First-principles data

NpUMn2O8 in Cmmm
functional: r2SCAN+U
saturation magnetisation μ_0M_s: 0.82 T

Ba3Sr3Ga4 in Amm2
functional: r²SCAN
saturation magnetisation μ_0M_s: 0.006 T
degree of spin polarisation at the Fermi energy: 14 %

ZnMoF5 in P21/c
functional: r2SCAN+U
saturation magnetisation μ_0M_s: 0.37 T

Co2NiRh in I-4m2
functional: r²SCAN
saturation magnetisation μ_0M_s: 1.40 T
degree of spin polarisation at the Fermi energy: -59 %

UGeH in Cmcm
functional: r²SCAN
saturation magnetisation μ_0M_s: 0.71 T
degree of spin polarisation at the Fermi energy: 50 %

U3HgCs2S8 in Cm
functional: r2SCAN+rVV10
saturation magnetisation μ_0M_s: 0.10 T
degree of spin polarisation at the Fermi energy: 100 %

MoO2 in Fm-3m
functional: r2SCAN+U
saturation magnetisation μ_0M_s: 0.77 T

Rh7Co in Fm-3m
functional: r²SCAN
saturation magnetisation μ_0M_s: 0.44 T
degree of spin polarisation at the Fermi energy: -12 %

FePd9Sn2 in P4/mmm
functional: r²SCAN
saturation magnetisation μ_0M_s: 0.30 T
degree of spin polarisation at the Fermi energy: -27 %

Np3S5 in Pnma
functional: r²SCAN
saturation magnetisation μ_0M_s: 0.71 T

InCoRbCl6 in C2
functional: r2SCAN+U+rVV10
saturation magnetisation μ_0M_s: 0.13 T

CeSBr3 in C2/m
functional: r2SCAN+U
saturation magnetisation μ_0M_s: 0.075 T
degree of spin polarisation at the Fermi energy: 100 %

Zn9Co3Sc in C2/m
functional: r²SCAN
saturation magnetisation μ_0M_s: 0.27 T
degree of spin polarisation at the Fermi energy: -7 %

Ca6SrBa2 in C2/m
functional: r²SCAN
saturation magnetisation μ_0M_s: 0.030 T
degree of spin polarisation at the Fermi energy: -9 %

Mn6NbZr5 in Immm
functional: r²SCAN
saturation magnetisation μ_0M_s: 0.81 T
degree of spin polarisation at the Fermi energy: -32 %

AlRhTi2 in F-43m
functional: r²SCAN
saturation magnetisation μ_0M_s: 0.40 T
degree of spin polarisation at the Fermi energy: 76 %

MnZr3Sc3Te2 in P-62m
functional: r²SCAN
saturation magnetisation μ_0M_s: 0.18 T
degree of spin polarisation at the Fermi energy: 6 %

MnCe2Tl2Se6 in C2/m
functional: r2SCAN+rVV10
saturation magnetisation μ_0M_s: 0.18 T

GaRh5Fe2 in Pbam
functional: r²SCAN
saturation magnetisation μ_0M_s: 1.04 T
degree of spin polarisation at the Fermi energy: 8 %

CoPd2Cu in R-3m
functional: r²SCAN
saturation magnetisation μ_0M_s: 0.54 T
degree of spin polarisation at the Fermi energy: -67 %

Sn3Ru2CoSc3 in P-62m
functional: r²SCAN
saturation magnetisation μ_0M_s: 0.073 T
degree of spin polarisation at the Fermi energy: 23 %

Na3MnPu2Te6 in C2/m
functional: r2SCAN+rVV10
saturation magnetisation μ_0M_s: 0.44 T
degree of spin polarisation at the Fermi energy: 100 %

Pd5Pt7 in C2/m
functional: r²SCAN
saturation magnetisation μ_0M_s: 0.31 T
degree of spin polarisation at the Fermi energy: -27 %

Ta7GdO19 in P-6c2
functional: r²SCAN
saturation magnetisation μ_0M_s: 0.24 T